PBEsol predicts that orthorhombic Ag2CuSnTe4 [Fmm2] has a cell volume per atom of 30 A^3/atom. r2SCAN gives tetragonal InTaNi2 [P4/mmm] a cell volume per atom of 15 A^3/atom.